First-principles data

wurtzite gallium nitride [P6₃mc], fluorine–manganese complex (Fᵢ–Mn_Ga), charge +1, spin 1, about Cs symmetry, nucleus: Ga with 4 N at 1.92 to 1.97 Å, 3.22 Å from the atom with the most spin, mean of 2 alike | HSE06 (remark: may be spin-contaminated; the isotropic part lacks core polarization) | smallest-magnitude principal value of the ⁶⁹Ga hyperfine tensor: 35.0 MHz | gallium-69 hyperfine parameter along the principal axis of second-strongest coupling: 35.3 MHz | principal value of A(⁶⁹Ga) with the greatest magnitude: 37.0 MHz